{"formula": "PtSnTe3S", "sg": "P3m1", "case": "+1% uniaxial strain along [11-20]", "xc": "SCAN+rVV10", "density of states within about 0.2 eV of the Fermi energy [states/eV per atom]": 0.426, "total energy per atom referenced to zero strain [meV per atom]": 0.466, "uniaxial stress σ (positive in tension) [GPa]": 0.602}
{"formula": "Li5Zn4", "sg": "P-3m1", "xc": "LDA (VWN)", "density of states within about 0.2 eV of the Fermi energy [states/eV per atom]": 0.342}
{"formula": "Ta₇Pt", "sg": "I4/mmm", "case": "-1.5% [100] uniaxial strain, lateral dimensions fixed", "xc": "HSE06", "density of states within about 0.2 eV of the Fermi energy [states/eV per atom]": 0.571, "total energy per atom referenced to zero strain [meV per atom]": 4.039, "uniaxial stress σ (positive in tension) [GPa]": -5.113}
{"formula": "CuNi₄Zn₅", "sg": "P4/mmm", "xc": "HSE06", "density of states within about 0.2 eV of the Fermi energy [states/eV per atom]": 0.239}
{"formula": "Mo₃Ni₂", "sg": "C2/m", "xc": "TM", "density of states within about 0.2 eV of the Fermi energy [states/eV per atom]": 0.519}
{"formula": "V₂TiSiC₄", "sg": "P3m1", "case": "under uniaxial strain of +0.75% in the [0001] direction", "xc": "PBEsol", "density of states within about 0.2 eV of the Fermi energy [states/eV per atom]": 0.529, "total energy per atom referenced to zero strain [meV per atom]": 0.480, "uniaxial stress σ (positive in tension) [GPa]": 1.738}
{"formula": "Au₂AgZn₄", "sg": "R3̄m", "case": "keeping the Au₂CuZn₄ lattice", "xc": "LDA", "density of states within about 0.2 eV of the Fermi energy [states/eV per atom]": 0.246}
{"formula": "BaCaZn2Ga2", "sg": "P-3m1", "xc": "LDA", "density of states within about 0.2 eV of the Fermi energy [states/eV per atom]": 0.468}
{"formula": "In₅NAs₄", "sg": "R3m", "xc": "r²SCAN", "density of states within about 0.2 eV of the Fermi energy [states/eV per atom]": 0.071}
{"formula": "palladium monotelluride (PdTe)", "sg": "Cmcm", "xc": "LDA", "density of states within about 0.2 eV of the Fermi energy [states/eV per atom]": 0.444, "mean magnitude of the group velocity on the Fermi surface [10⁵ m/s]": 5.448}
{"formula": "Ru₄PdSi₅", "sg": "P4/mmm", "xc": "MS-B86bl", "density of states within about 0.2 eV of the Fermi energy [states/eV per atom]": 0.185}
{"formula": "ordered Sr₀.₂₅Ca₀.₇₅Ge", "sg": "Cm", "case": "under uniaxial strain of +1% in the [100] direction", "xc": "PBEsol", "density of states within about 0.2 eV of the Fermi energy [states/eV per atom]": 0.435, "total energy per atom referenced to zero strain [meV per atom]": 0.704, "uniaxial stress σ (positive in tension) [GPa]": 0.814}
{"formula": "NbCoMo₄", "sg": "Cmm2", "case": "under biaxial strain of +0.8% in the (001) plane", "xc": "MS0", "density of states within about 0.2 eV of the Fermi energy [states/eV per atom]": 0.689}
{"formula": "NbBSe", "sg": "R3̄m", "case": "under uniaxial strain of +1.5% in the [11̄00] direction", "xc": "v2-sregTM", "density of states within about 0.2 eV of the Fermi energy [states/eV per atom]": 0.221}
{"formula": "ordered Ga₀.₅In₀.₅Bi", "sg": "R3m", "xc": "vdW-DF3-opt1", "density of states within about 0.2 eV of the Fermi energy [states/eV per atom]": 0.144}
{"formula": "Ru₅Ni", "sg": "P6̄m2", "xc": "rev-vdW-DF2", "density of states within about 0.2 eV of the Fermi energy [states/eV per atom]": 0.988}